Calculated properties

[PBEsol on HSE06 geometries] monoclinic zirconium(IV) oxide in P21/c, Tc_Zr, charge 0, spin 3/2, about C1 symmetry, nucleus: Zr with 7 O at 2.06 to 2.29 Å, 3.36 Å from the atom with the most spin (remark: not checked against measurements): quadrupole coupling eQVzz/h of ⁹¹Zr = -27.2 MHz